DFT results

CaGa$_{2}$GeO$_{6}$ (space group No. 148) by HSE -> computed smallest direct gap 5.669 eV, hole effective mass (harmonic mean over directions) 1.414 m_0
Al$_{7}$NP$_{6}$ (space group No. 160) by MACE-MPA-0 (machine-learned potential) -> bulk elastic modulus 98 GPa
Fe$_{5}$Cd (space group No. 65) by GGA-PBEsol -> V/N 12.4 Å^3/atom
V$_{3}$MnIr$_{4}$ (space group No. 65) by PET-OMat-S (machine-learned potential) -> bulk elastic modulus 210 GPa